Simulation summary

## CaMgNiGa₂ intermetallic [P4/mmm]
LAK results
density of electronic states g(E) within roughly 0.2 eV on either side of the Fermi level: 0.447 states/eV per atom